Calculations on Sr2AuN (R3m) with LDA yield a directionally averaged hole effective mass (harmonic mean) of 2.689 m_0.
Calculations on Zn2ZrSn3O10 (Cm) with HSE06 (remark: doubtful) yield a directionally averaged hole effective mass (harmonic mean) of 1.490 m_0.
With LDA, we obtain for MgCd3Se4 (P-43m) a directionally averaged hole effective mass (harmonic mean) of 0.205 m_0 and a mixing energy relative to CdSe and MgSe in the F-43m structure of 4.088 meV atom⁻¹.
With PBEsol, we obtain for FrRbK2Br3Cl (Pm) (remark: doubtful) a directionally averaged hole effective mass (harmonic mean) of 1.650 m_0.